Computed values

Y3Si5 (space group Fdd2), (001) slab, 2 Si termination above Si and, on the other side, 2 Si termination above 3 Y by r²SCAN → average surface formation energy 1.01 J/m2, directionally averaged mean tensile surface stress f 1.4 N/m